First-principles data

| compound | system | theory | remark | QCC C_Q for Zn-67 [MHz] |
|---|---|---|---|---|
| low-density a-InGaZnO₄ model with ρ = 5.53 g·cm⁻³ | Zn atom (bonded to 5 O; 3.85 Å from the defect) at interstitial H (charge +1; as a hydroxyl; nearest metals In at 2.6 Å, In at 2.7 Å, Zn at 2.8 Å, Zn at 3.0 Å and In at 3.1 Å) | HSE06 on r2SCAN geometries | such values missed their lab check; a learned potential made the glass | -15.8 |